DFT-r2SCAN predicts that H at an interstitial site in ordered In0.25Al0.75P in P-43m, no. 215 (atomically ordered alloy) has a distance between H and its nearest neighbor P in the +1 charge state of 1.41 angstrom and a distance between H and its nearest neighbor Al in the -1 charge state of 1.92 angstrom.